{"compound": "monoclinic C9H9ClO3", "space_group": "P21, monoclinic", "system": "at 1.5 GPa", "method": "RS-DDH", "theoretical minimum direct band gap [eV]": 5.728}
{"compound": "tetragonal ordered MgTiIrIn0.5Al0.5", "space_group": "P-4m2, tetragonal", "system": "+0.5% biaxial strain in the (001) plane", "method": "evGW0@r2SCAN", "theoretical minimum direct band gap [eV]": 1.399, "50th-percentile optical transition energy [eV]": 3.025}